Calculated properties

We ran r2SCAN+rVV10 on orthorhombic Zn3InAsTe3 (Pmm2) and found that its crystal density is 5.67 g/cm^3, its formation energy with respect to competing phases is 14 meV per atom and its E_coh is 2.76 eV/atom.
When monoclinic SrNb2 (P2_1/m) is calculated with r2SCAN, the crystal density is 4.92 g/cm^3, the formation energy with respect to competing phases is 75 meV per atom, the E_coh is 4.81 eV/atom and the electronic DOS g(EF) is 1.10 per eV per atom.
We ran r2SCAN on tetragonal YScAl2O6 (I4_1/a) and found that its crystal density is 4.29 g/cm^3, its formation energy with respect to competing phases is 26 meV per atom and its E_coh is 6.84 eV/atom.
We ran r2SCAN+U on orthorhombic Y3TiO6 (Cmmm) and found that its crystal density is 3.98 g/cm^3 and its formation energy with respect to competing phases is 288 meV per atom.
When CuNi2CrO6 (I41/amd) is calculated with r2SCAN+U, the crystal density is 5.30 g/cm^3 and the formation energy with respect to competing phases is 111 meV per atom.
When monoclinic Ta3C (C2/m) (spin-restricted) is calculated with r2SCAN, the crystal density is 15.39 g/cm^3, the E_coh is 8.30 eV/atom and the electronic DOS g(EF) is 0.492 per eV per atom.
When triclinic MgCdSi (P1) is calculated with r2SCAN, the crystal density is 4.29 g/cm^3, the formation energy with respect to competing phases is 66 meV per atom, the E_coh is 2.52 eV/atom and the electronic DOS g(EF) is 0.13 per eV per atom.
We ran r2SCAN on orthorhombic LaO(O2) (Cmcm) and found that its crystal density is 5.76 g/cm^3, its formation energy with respect to competing phases is 59 meV per atom and its E_coh is 5.42 eV/atom.
When tetragonal BaPt2Al2 (I4/mmm) is calculated with r2SCAN, the crystal density is 8.90 g/cm^3, the formation energy with respect to competing phases is 27 meV per atom, the E_coh is 5.11 eV/atom and the electronic DOS g(EF) is 0.41 per eV per atom.
We ran r2SCAN on Ta2Zn4N (P312) and found that its crystal density is 11.15 g/cm^3, its formation energy with respect to competing phases is 196 meV per atom, its E_coh is 4.07 eV/atom and its electronic DOS g(EF) is 0.31 per eV per atom.
When Ir2PdGe (Cm) is calculated with r2SCAN, the crystal density is 15.72 g/cm^3, the formation energy with respect to competing phases is 63 meV per atom, the E_coh is 5.77 eV/atom and the electronic DOS g(EF) is 0.57 per eV per atom.
We ran r2SCAN on monoclinic Al3NbO6 (P2_1/c) and found that its crystal density is 4.57 g/cm^3, its formation energy with respect to competing phases is 35 meV per atom and its E_coh is 6.52 eV/atom.
When tetragonal CrPt2 (I4/mmm) is calculated with r2SCAN, the crystal density is 16.83 g/cm^3, the E_coh is 5.36 eV/atom and the electronic DOS g(EF) is 0.557 per eV per atom.
When triclinic palladium monocarbide (P-1) is calculated with r2SCAN+rVV10, the crystal density is 8.29 g/cm^3, the formation energy with respect to competing phases is 72 meV per atom, the E_coh is 6.01 eV/atom and the electronic DOS g(EF) is 0.44 per eV per atom.
When orthorhombic Zr2TiN4 (Pna2_1) is calculated with r2SCAN, the crystal density is 5.98 g/cm^3, the formation energy with respect to competing phases is 46 meV per atom, the E_coh is 6.76 eV/atom and the electronic DOS g(EF) is 0.01 per eV per atom.
When CaAuAs (P63/mmc) is calculated with r2SCAN+rVV10, the crystal density is 7.86 g/cm^3, the formation energy with respect to competing phases is -115 meV per atom, the E_coh is 4.01 eV/atom and the electronic DOS g(EF) is 0.03 per eV per atom.
When triclinic Ba3LaMo3O12 (P-1) is calculated with r2SCAN+U, the crystal density is 6.49 g/cm^3 and the formation energy with respect to competing phases is 27 meV per atom.
We ran r2SCAN on trigonal ZnGaN2 (P3m1) and found that its crystal density is 5.54 g/cm^3, its formation energy with respect to competing phases is 40 meV per atom, its E_coh is 3.77 eV/atom and its electronic DOS g(EF) is 0.05 per eV per atom.
When orthorhombic ScNbO3 (Cmc2_1) is calculated with r2SCAN, the crystal density is 5.39 g/cm^3 and the E_coh is 7.03 eV/atom.
We ran r2SCAN on hexagonal Nb12CrAl5C6 (P-62m) and found that its crystal density is 6.50 g/cm^3, its formation energy with respect to competing phases is 51 meV per atom, its E_coh is 6.54 eV/atom and its electronic DOS g(EF) is 0.44 per eV per atom.
We ran r2SCAN+U on rhombohedral Fe2AlMoO6 (R3) and found that its crystal density is 5.39 g/cm^3 and its formation energy with respect to competing phases is 44 meV per atom.
When tetragonal cobaltic fluoride (I4_1/a) is calculated with r2SCAN+U, the crystal density is 2.90 g/cm^3 and the formation energy with respect to competing phases is 27 meV per atom. As measured, CoF3 (hexagonal, R-3c) has a density of 3.88 g/cm³.
We ran r2SCAN on Mn5Te8 (F-43m) and found that its crystal density is 5.83 g/cm^3, its formation energy with respect to competing phases is 34 meV per atom, its E_coh is 3.07 eV/atom and its electronic DOS g(EF) is 0.36 per eV per atom.
When triclinic Mn2FeMoO6 (P1) is calculated with r2SCAN+U, the crystal density is 5.38 g/cm^3 and the formation energy with respect to competing phases is 68 meV per atom.